First-principles data

Crystal; Case; Method; Remark; Vacuum level at the polarization's positive face minus that at its negative face [eV]
isolated slab with 8 metal-atom layers built from bulk ferroelectric Pca21 ZrO2 in the (001) orientation; bulk P ∥ c, 2 H2O/face taken up in a 27 Å² cell, P+ and P− faces as cut; r2SCAN on r2SCAN+rVV10 geometries; "not checked against measurements; the film left that phase as it relaxed, and what it became depends on the search; sensitive to the arrangement of H"; -0.67
isolated slab with 6 metal-atom layers built from bulk ferroelectric Pca21 HfO2 in the (001) orientation; polar axis: c, biaxial strain: -1.5%, adsorbates per 25 Å² cell: 1 OH⁻ (positive face) + 1 H⁺ (negative face); r2SCAN on r2SCAN+rVV10 geometries; "not checked against measurements; sensitive to the arrangement of H"; -0.35
a free-standing (0001) film of 3 cation layers cut from wurtzite (P63mc) ZnO; 2×2 cell, with 2 × (F⁻ added on the positive face and H⁺ added on the negative face) per 36 Å² cell; r2SCAN on r2SCAN+rVV10 geometries; "not checked against measurements; sensitive to the arrangement of H"; 1.77
a free-standing (001) film of 6 cation layers cut from polar orthorhombic (Pca21) Hf0.5Zr0.5O2; polar axis c, Hf and Zr in alternate planes, 1×2 cell, with 1 × (OH⁻ added on the positive face and H⁺ added on the negative face) per 53 Å² cell; HSE06 on r2SCAN+rVV10 geometries; "not checked against measurements; sensitive to the arrangement of H"; 1.10
isolated AlN(0001) slab of 6 cation planes built from the P6_3mc wurtzite phase; (2×2) cell, NH2⁻(ads) on the (+) face, H⁺(ads) on the (−) face, 4 of each per 33 Å²; r2SCAN on r2SCAN+rVV10 geometries; "not checked against measurements; unsure, as the film's gap is nearly or fully closed in r2SCAN+rVV10; sensitive to the arrangement of H"; 2.37